DFT results

With HSE06 on r²SCAN geometries, we obtain for an O atom (bonded to 2 In and 1 Ga; 3.77 Å from the defect) at an O vacancy holding one H (charge +1; as H on metal; the missing O was bonded to 2 Ga and 1 Zn; nearest metals Ga at 1.8 Å, Ga at 2.0 Å, Zn at 2.7 Å, Zn at 2.9 Å and Zn at 3.2 Å) in a-InGaZnO4 model prepared by cooling at 3 K/ps (remark: such values missed their lab check; a learned potential made the glass) a nuclear quadrupole coupling constant C_Q of ¹⁷O of 5.98 MHz.